Computed values

Q: What does RPBE//rev-vdW-DF2 give for the surface reaction Rh(CF3C(O)CC(CF3)O)_ads → Rh_ads + CF3C(O)CC(CF3)O_ads on Rh(100) (remark: a bond is so stretched that an adsorbate may be little more than its pieces; a ligand is bound by another atom than usual)?
A: The activation barrier from the adsorbed reactant is 0.60 eV.